## SiC (P63mc, hexagonal), (0001) cleavage through a layer of interstitial H, 4H polytype, 12.2 H per nm² or 1 per primitive cell of the plane, neutral cell, cut between atomic planes 1.89 Å apart, with Si outermost on one side and C on the other
DFT (r2SCAN) results
remark: not checked against measurements; the guests by themselves already part the crystal
peak tensile stress in unrelaxed cleavage: 0.59 GPa
relative change in peak traction with respect to the pure crystal: -99.0 %